DFT results

DFT-r2SCAN run on Zn2Si2Sb3As (No. 5) finished: formation energy = -0.07 eV/atom
LDA (VWN) run on HfS3 (No. 11), +3% uniaxial strain along [010] finished: theoretical E_gap = 1.07 eV [experiment: unstrained HfS3 (ZrSe3 type, P21/m): optical gap = 2.8 eV (optical absorption)]
TM run on InGaAl2P4 (P-42m), +0.8% uniaxial strain along [001] finished: atomic volume = 21.4 Å^3/atom
HISS run on Cd3Zn2Se3Te2 (No. 8) finished: harmonic average of the effective mass of holes over crystal directions = 0.430 mₑ
DFT-r2SCAN run on LaPdCu4 (Cmmm) finished: atomic volume = 15.9 Å^3/atom
PBEsol on HSE06 bands with spin–orbit coupling run on 2H-SiGe, at 3 GPa finished: orientation-averaged electron mobility at 300 K = 547.5 cm2/V·s, electron mobility (⊥ c, 300 K) = 742.2 cm2/V·s, c-axis electron mobility at 300 K = 157.9 cm2/V·s
DFT-HSE06 run on Pb2CdSn2S5 (No. 166) (remark: doubtful: it includes the strain energy of another functional's geometry) finished: formation energy = -0.48 eV/atom
DFT-r2SCAN run on PdNiSi2 (No. 123) finished: density = 7.390 g cm⁻³, ⟨d_NN⟩ = 2.491 Å, a-axis length = 2.770 Å, unit-cell edge length c = 6.479 Å, avg. NN distance at the Si site (13 neighbors) = 2.642 Å